[MACE-MPA-0 (machine-learned potential)] Cs₂NaLiSiO₄ (P1, #1): incompressibility = 37 GPa
[MACE-MPA-0+D3(BJ) (machine-learned potential)] Al3N2P (Imm2): incompressibility = 154 GPa
[PET-MAD-S 1.6 (machine-learned potential)] ZnSn₃Te₄ (Pm-3m, #221): incompressibility = 41 GPa
[DFT-PBEsol] In₃Al₂NAs₄ (R3m, #160): incompressibility = 69 GPa
[DFT-PBEsol] Ti2Pt2GeSi (R3m): incompressibility = 174 GPa
[DFT-PBE] SnSi₄CGe₄ (Imm2, #44): incompressibility = 78 GPa
[SevenNet-l3i5 (machine-learned potential)] CoAl₄ (R-3m, #166): incompressibility = 98 GPa
[PET-MAD-S 1.6 (machine-learned potential)] ordered MgSn₀.₅Si₀.₅N₂ (Pc, #7): incompressibility = 148 GPa
[GFN1-xTB (tight binding)] Ge7C (P-43m): incompressibility = 84 GPa
[DFT-PBE] ScAl2Ru3 (P-3m1): incompressibility = 179 GPa
[PET-OMat-S (machine-learned potential)] In₂GaAl₃Sb₂As₄ (Cm, #8): incompressibility = 53 GPa
[DFT-PBEsol] Co₂NiCu (Pmm2, #25): incompressibility = 215 GPa
[PET-OMat-S (machine-learned potential)] Mo₆AlPt (Pm-3, #200): incompressibility = 218 GPa
[SevenNet-0 (machine-learned potential)] HfTa₂Si₆ (C222, #21): incompressibility = 157 GPa
[PET-MAD-S 1.6 (machine-learned potential)] ordered Cd₀.₂₅Hg₀.₂₅Mg₀.₃₇₅Zn₀.₁₂₅Se (Cm, #8): incompressibility = 49 GPa
[DFT-r2SCAN] ordered CaSe₀.₂₅S₀.₇₅ (Pm-3m, #221): incompressibility = 58 GPa